Simulation summary

| Crystal | System | Method | Remark | Isotropic HFCC for lanthanum-139 [MHz] | b(¹³⁹La) (A∥ = a$_{iso}$ + 2b) [MHz] |
|---|---|---|---|---|---|
| hexagonal La$_{2}$O$_{3}$ | complex of an O vacancy and an Y substitutional on La, charge +1, spin 1/2, on the O site with 6 La at a mean 2.73 Å, about Cs symmetry, nucleus: La with 6 O at 2.30 to 2.70 Å, 4.11 Å from the atom with the most spin | DD-PBE0 on HSE06 geometries | the isotropic part lacks core polarization | 123 | 21.0 |